beta-tin nitride, neutral oxygen interstitial, 28-atom cell by vdW-DF-C09 → calculated energy gap between occupied and unoccupied states 0.116 eV
PbSnSeTe (space group R3m), bromine dopant on a tellurium site, 1 in 7 by DFT-PBEsol → calculated energy gap between occupied and unoccupied states 0.000 eV
In2ScN3 (space group Cmc2_1), neutral indium-site vacancy (site 1 of 2), 24-atom cell by HSEsol → calculated energy gap between occupied and unoccupied states 0.829 eV, total magnetization of the cell 3 μ_B, maximum site-projected spin moment 0.707 μ_B
Ca3In2As4 (space group Pnnm), neutral arsenic-site vacancy (7-fold site), 36-atom cell by DFT-PBEsol → calculated energy gap between occupied and unoccupied states 0.000 eV
ordered AlP0.5As0.25Sb0.25 (space group R3m), neutral arsenic-on-aluminum antisite (next to 4 P), 32-atom cell by WC → calculated energy gap between occupied and unoccupied states 0.035 eV
calcium magnesium silicide (CaMgSi) (space group Pnma), neutral magnesium-on-silicon antisite, 24-atom cell by DFT-PBEsol → calculated energy gap between occupied and unoccupied states 0.000 eV
Ge2AlSi13 (space group P1), close pair by DFT-PBEsol → calculated energy gap between occupied and unoccupied states 0.000 eV
Ga2AlPAs2 (space group P3m1), silicon dopant on a gallium site (next to 4 As), 25% Si by B3LYP → calculated energy gap between occupied and unoccupied states 0.000 eV
ZrSnS3Se (space group P3m1), antimony dopant on a tin site, 1 in 4 by DFT-HSE06 (remark: doubtful: the step to a band edge, which was taken from another method's bands, may not hold here) → calculated energy gap between occupied and unoccupied states 0.000 eV
HfSnS2Se2 (space group P2/m) by r2SCAN+rVV10 → calculated energy gap between occupied and unoccupied states 0.000 eV
Bi2Se3, Sb substituting for Se (3-fold site) in a sheet, 16.7% Sb by revPBE → calculated energy gap between occupied and unoccupied states 0.000 eV
ordered In0.5Ga0.5P0.75As0.25 (space group Pmm2), neutral indium-on-arsenic antisite, 32-atom cell by DFT-PBEsol → calculated energy gap between occupied and unoccupied states 0.028 eV
SnSSe (space group Cm), antimony dopant on a selenium site (site 1 of 3), 1 in 9 by DFT (LDA) (remark: doubtful) → calculated energy gap between occupied and unoccupied states 0.000 eV
rock-salt silver chloride (space group Fm-3m), mercury dopant on a silver site, 25% Hg by DFT-r2SCAN → calculated energy gap between occupied and unoccupied states 0.000 eV
ordered Zn0.25Cd0.75O (space group P-43m), indium dopant on a zinc site, 1 in 4 by PBE+D3(BJ) → calculated energy gap between occupied and unoccupied states 0.000 eV
SnSi2Ge3 (space group Cm), phosphorus dopant on a germanium site (site 6 of 6), 8.33% P by DFT-PBE → calculated energy gap between occupied and unoccupied states 0.000 eV
ordered InP0.25As0.75 (space group R3m), neutral indium-site vacancy (site 3 of 4), 32-atom cell by revTPSS → calculated energy gap between occupied and unoccupied states 0.000 eV
MgSnP2 (space group P3m1) by DFT-PBE → calculated energy gap between occupied and unoccupied states 0.000 eV
TaNbN2 (space group Cmc21), Mo substituting for Ta, 1 in 8 by DFT-PBEsol → calculated energy gap between occupied and unoccupied states 0.000 eV
GeMgSSe (space group Pmm2) by DFT-PBE → calculated energy gap between occupied and unoccupied states 0.063 eV
ZrSiS (space group P4/nmm), under -2.4% of biaxial strain in the (001) plane by DFT-HSE06 → calculated energy gap between occupied and unoccupied states 0.000 eV
ordered Ga0.6Al0.4Sb (space group Cm), neutral antimony-site vacancy (site 4 of 5), 30-atom cell by LAK (remark: doubtful: the moment doesn't fit the electron count, so bands are partly filled on this k-mesh) → calculated energy gap between occupied and unoccupied states 0.000 eV
HfZrSe4 (space group P-3m1), neutral Zr vacancy, 24-atom cell by PBE+D3(BJ) → calculated energy gap between occupied and unoccupied states 0.000 eV
ordered W0.5Mo0.5O3 (space group P4mm), neutral molybdenum-on-tungsten antisite, 32-atom cell by WC → calculated energy gap between occupied and unoccupied states 0.000 eV
6H-perovskite Ba3CaRu2O9, neutral ruthenium-site vacancy, 30-atom cell by AM05 (remark: doubtful: the moment doesn't fit the electron count, so bands are partly filled on this k-mesh) → calculated energy gap between occupied and unoccupied states 0.000 eV
Ga6NP2As3 (space group Cm), neutral Ga vacancy (site 2 of 6), 36-atom cell by DFT-r2SCAN → calculated energy gap between occupied and unoccupied states 0.000 eV
Hf2Te3S3, Zr substituting for Hf (10-fold site) in a sheet, under +1% of biaxial strain in its plane, 12.5% Zr by DFT-PBEsol → calculated energy gap between occupied and unoccupied states 0.000 eV
ordered Sn0.125Si0.375Ge0.5 (space group Cm), neutral germanium-site vacancy (site 8 of 8), 48-atom cell by DFT-HSE06 → calculated energy gap between occupied and unoccupied states 0.000 eV, total magnetization of the cell 0.001 μ_B, maximum site-projected spin moment 0.000 μ_B
In3P2Sb (space group P2), neutral indium self-interstitial, 24-atom cell by DFT-PBE → calculated energy gap between occupied and unoccupied states 0.000 eV
AgBiAsI (space group R3m), neutral I-on-Bi antisite, 28-atom cell by DFT-PBEsol → calculated energy gap between occupied and unoccupied states 0.151 eV
ordered W0.5Mo0.5STe (space group P-6m2), neutral tungsten-on-tellurium antisite, 24-atom cell by DFT-HSE06 (remark: doubtful: the step to a band edge, which was taken from another method's bands, may not hold here) → calculated energy gap between occupied and unoccupied states 0.000 eV
Ge7SeTe6 (space group R3), neutral tellurium-site vacancy (site 2 of 2), 28-atom cell by DFT-PBEsol (remark: doubtful: a label or description may not fit the structure that was computed) → calculated energy gap between occupied and unoccupied states 0.000 eV, calculated widest gap in the density of states around EF 0.231 eV